Computed values

hybrid DFT (HSE06) run on Mo6IrCu (space group Pm-3), neutral molybdenum antisite on the iridium site (Mo(Ir)), 32-atom cell, from the pure elements (remark: doubtful: it includes the strain energy of another functional's geometry) finished: formation energy = 0.8 eV
DFT (r2SCAN) run on La2MnRh4Ge3 (space group P-4m2), neutral Rh vacancy (site 2 of 3), 30-atom cell, from the pure elements (remark: not the ground state) finished: formation energy = 2.1 eV
DFT (r2SCAN) run on Ag6TeO8 (space group R-3), neutral Ag vacancy, 30-atom cell, from the pure elements (remark: doubtful: it includes the strain energy of another functional's geometry) finished: formation energy = 0.5 eV
DFT (PBEsol) run on Rb4KI5 (space group Immm), neutral antisite K on the Rb sublattice (site 2 of 2), 30-atom simulation cell, with respect to the elemental phases finished: formation energy = 0.0 eV